the gas-phase reaction B(CH2SiMe3)Cl2 → BCl2 + CH2SiMe3 was studied in PBE0-D3(BJ), where its R(B-C_LG) in the reactant, LG = leaving group equals 1.528 Å, its total bond order to the leaving ligand (Wiberg-Mayer analysis) equals 1.10, its reciprocal of the compliance constant of the bond that breaks equals 410 N/m, its sum of Bader atomic charges over the leaving ligand in the reactant equals -0.60 e and its unrelaxed electronic dissociation energy equals 513 kJ/mol.